Simulation summary

Calculations on Mg2YZn4 (#139) with PET-OMAD-S (machine-learned potential) (remark: without LO-TO splitting) yield a highest optical phonon frequency at Γ of 394 cm-1. Calculations on HfZrInGa (#99) with GGA-PBEsol (remark: without LO-TO splitting) yield a highest optical phonon frequency at Γ of 218 cm-1. With HSE, we obtain for AuPt2Zn (I-4m2) (remark: without LO-TO splitting) a highest optical phonon frequency at Γ of 175 cm-1. With HSE, we obtain for PbMoF6 (#148) (remark: without LO-TO splitting) a highest optical phonon frequency at Γ of 629 cm-1. Calculations on SrInAlGe2 (#156) with HSE (remark: without LO-TO splitting) yield a highest optical phonon frequency at Γ of 270 cm-1. Calculations on LuCuSi (#186) (+3% (0001) biaxial strain) with PET-OMat-S (machine-learned potential) (remark: without LO-TO splitting) yield a highest optical phonon frequency at Γ of 290 cm-1. Calculations on ordered ZrS1.5Te0.5 (#156) (+0.5% (0001) biaxial strain) with r2SCAN+rVV10 (remark: without LO-TO splitting) yield a highest optical phonon frequency at Γ of 326 cm-1. With GGA-PBEsol, we obtain for GdAgGa2Al (#119) (remark: without LO-TO splitting) a highest optical phonon frequency at Γ of 270 cm-1. Calculations on Cd5Sn3Se8 (#166) with r²SCAN (remark: without LO-TO splitting) yield a highest optical phonon frequency at Γ of 155 cm-1. With PET-OMat-S (machine-learned potential), we obtain for L12 CoPt3 (+1.5% (001) biaxial strain) (remark: without LO-TO splitting) a highest optical phonon frequency at Γ of 185 cm-1. With HSE, we obtain for Y2CuZnAs2O2 (#115) (remark: without LO-TO splitting) a highest optical phonon frequency at Γ of 532 cm-1. Calculations on ScCuSi (P63/mmc) (+1.6% biaxial strain in the (0001) plane, other dimensions held) with HSE (remark: without LO-TO splitting) yield a highest optical phonon frequency at Γ of 324 cm-1. With GGA-PBEsol, we obtain for Pd2GaSi (#123) (remark: without LO-TO splitting) a highest optical phonon frequency at Γ of 274 cm-1. With PET-OMat-S+D3(BJ) (machine-learned potential), we obtain for TeAsBr (#156) (remark: without LO-TO splitting) a highest optical phonon frequency at Γ of 235 cm-1. Calculations on ordered Si0.1Ge0.9 (#119) with PET-OMAD-S (machine-learned potential) (remark: without LO-TO splitting) yield a highest optical phonon frequency at Γ of 380 cm-1. With GGA-PBEsol, we obtain for Ba6HfO8 (#225) (remark: without LO-TO splitting) a highest optical phonon frequency at Γ of 552 cm-1.